Computed values

Formula & Case & Functional & Zero-point energy [eV] \\
\hline
gaseous AlMe2(NHtBu) & name: (tert-butylamido)dimethylaluminium & ωB97X-D3(BJ) & 5.743 \\